Calculated properties

formula & symmetry & case & theory & ionization energy [eV] \\
\hline
BN & Fmm2 & (010) surface & r2SCAN+rVV10 & 6.02 \\
(10$\bar{3}$) Al$_2$GaZnSiN$_5$ surface & #4 & - & r²SCAN & 5.61 \\
(01$\bar{1}$3) Cd$_2$Sr$_4$As$_2$Se$_3$ surface & #164 & - & r2SCAN+rVV10 & 3.92 \\
(110) Ca$_2$SrO$_3$ surface & #139 & - & r²SCAN & 3.85 \\
(101) ordered Ba$_{0.5}$Sr$_{0.5}$H$_2$ surface & #123 & - & r²SCAN & 4.27 \\
(010) AlFeNa$_2$O$_4$ surface & #7 & - & r2SCAN+U & 4.84 \\
(110) VSbO$_5$ surface & #15 & - & r2SCAN+rVV10 & 9.17 \\
LuHf2O4N & Cmcm & (110) surface & r²SCAN & 5.29 \\
(010) Be$_4$NaP$_3$ surface & #63 & - & r²SCAN & 3.94 \\
PbS2 & I4/mcm & (112) surface & r²SCAN & 4.32 \\
(001) ZrInAgSe$_2$S$_2$ surface & #74 & - & r²SCAN & 5.66 \\
NbS3-I & P-1 & (001) surface & r2SCAN+D4 & 5.05 \\
Ba4SrAs4 & Cmce & (001) surface & r²SCAN & 2.37 \\
(101) PbBa$_3$O$_5$ surface & #130 & - & r2SCAN+rVV10 & 4.21 \\
(11$\bar{2}$0) AlBe$_3$N$_3$ surface & #160 & - & r²SCAN & 5.62 \\
(121) GaLaCaO$_4$ surface & #62 & - & r²SCAN & 5.45 \\
wakefieldite (yttrium vanadate) & - & (100)-oriented surface & r2SCAN+rVV10 & 7.58 \\
ScSF & P42/mmc & (101) surface & r²SCAN & 6.81 \\
(11$\bar{2}$0) ordered Ga$_{0.25}$Al$_{0.75}$P surface & #156 & - & r²SCAN & 5.88 \\
(101) Cu$_2$Sr$_5$O$_8$ surface & #139 & - & r2SCAN+U & 4.79 \\
BaGdO2F & Imma & (121) surface & r²SCAN & 4.71 \\
(010) SrCs$_2$Br$_4$ surface & #64 & - & r²SCAN & 6.38 \\
(1$\bar{2}$1) Cu$_9$O$_{10}$ surface & #2 & - & r2SCAN+U+rVV10 & 5.86 \\
(10$\bar{2}$) Cr$_5$Mn$_2$SbO$_{12}$ surface & #2 & - & r2SCAN+U & 4.17 \\
(001) InGdBr$_6$ surface & #5 & - & r2SCAN+rVV10 & 7.66 \\
(001) ordered K$_{0.5}$Li$_{0.5}$FeSi$_2$O$_6$ surface & #12 & - & r2SCAN+U & 3.98 \\
(100) VBa$_2$KO$_5$ surface & #140 & - & r²SCAN & 3.39 \\
(001) LiCsSe surface & #129 & - & r2SCAN+rVV10 & 2.30 \\
(001) MoO$_5$P surface & #85 & - & r²SCAN & 6.33 \\
GaAl2P3 & Cmc21 & (110) surface & r²SCAN & 5.90 \\
(01$\bar{1}$1) PbLi$_2$Te$_2$ surface & #164 & - & r²SCAN & 4.81 \\
(010) MoPbBa$_2$O$_6$ surface & #36 & - & r²SCAN & 4.98 \\